{"formula": "amorphous InGaZnO4 (cooled at 3 K/ps)", "case": "Ga atom (with a share of the trapped electrons; neighbours O at 1.87, 1.87 and 1.92 Å; nearest metal In at 2.61 Å; 1.47 Å from the defect) at an O vacancy (charge 0; the missing O was bonded to 1 In, 1 Ga and 1 Zn; nearest metals Ga at 1.5 Å, Zn at 1.8 Å, In at 1.8 Å, In at 3.4 Å and Zn at 3.4 Å)", "xc": "r2SCAN ΔSCF", "remark": "not checked against measurements; a learned potential made the glass", "Ga 2p chemical shift in binding energy, referenced to the average of all Ga sites in the defect-free film [eV]": -0.17}
{"formula": "amorphous-phase Ga2O3", "case": "Ga atom (with a share of the trapped electrons; neighbours O at 1.87, 1.89 and 1.96 Å; nearest metal Ga at 2.38 Å; 2.82 Å from the defect) at interstitial H (charge -1; as a hydroxyl; nearest metals Ga at 2.4 Å, Ga at 2.4 Å, Ga at 2.8 Å, Ga at 3.0 Å and Ga at 3.3 Å)", "xc": "r2SCAN ΔSCF", "remark": "not checked against measurements; a learned potential made the glass; metals trap two of the electrons, and in HSE06 such forms are almost never as stable as charge +1; includes a lasting rearrangement of the glass; without the cell's charged background, about 0.2 eV higher per unit of positive charge", "Ga 2p chemical shift in binding energy, referenced to the average of all Ga sites in the defect-free film [eV]": -0.30}